Calculated properties

Q: What does rev-vdW-DF2 give for the transition state for diffusion of B into the Al-terminated RuAl(100) surface (1.4 B atoms/nm², between its most stable site up to 2.15 Å deep and that 2.15 to 4.3 Å deep)?
A: The vibrational wavenumber of B in the frozen host (lower of two modes normal to the path) is 425 1/cm and the B vibrational frequency (higher of two transverse modes, frozen lattice) is 933 1/cm.

Task: estimate the rev-vdW-DF2 result for Al(CH₃CH(CH₂)CH₃)2F/NiAl(110) (Al/Ni termination).
Answer: zero-point energy change on adsorption (ΔZPE) -0.04 eV, net Bader charge of the adsorbate -0.29 e, Δφ on adsorption at 1.64 nm² per adsorbate -0.12 eV and upper end of the adsorbate's harmonic vibrational spectrum 3014 1/cm

Task: estimate the r²SCAN+rVV10 result for a heterostructure of monolayer MoS₂ on polar monolayer CuInP₂S₆ (2×2/1×1 stacking, polar layer strained to match, polarization pointing toward MoS₂ on its Cu side) (remark: not checked against measurements).
Answer: interlayer E_bind 17.15 meV/Å², distance from the top atomic plane of the lower layer to the bottom atomic plane of the upper layer 3.290 Å, step in the planar-averaged electrostatic potential, upper vacuum minus lower 0.453 V and Δne (polar layer → MoS₂) 2.15 ×10¹² cm⁻²

Q: What does optB88-vdW//rev-vdW-DF2 give for the reaction Ru(cod)(CO)3(g) + 22 O3(g) → Ru(s) + 8 CO2(g) + 3 CO(g) + 22 O2(g) + 6 H2O(g) (cod: 1,5-cyclooctadiene) (remark: this method missed its lab check, putting depositions too far uphill)?
A: The reaction energy from total electronic energies is -73.14 eV, the reaction free energy at 200 °C with each gas at 1 bar is -84.24 eV, the reaction free energy at 300 °C with each gas at 1 bar is -86.59 eV and the reaction free energy at 400 °C with each gas at 1 bar is -88.88 eV.